DFT results

Formula; Symmetry; Functional; Remark; E_mix (ref. ZrPd₂Sn and ZrAg₂Sn, both Fm-3m) [meV per atom]
Zr₂Ag₃PdSn₂; Pn-3m; r2SCAN; doubtful: the cell and its end members may not have kept one structure; -7.275
ZrAgPdSn; F-43m; optB88-vdW; doubtful: it includes the strain energy of another functional's geometry; -20.78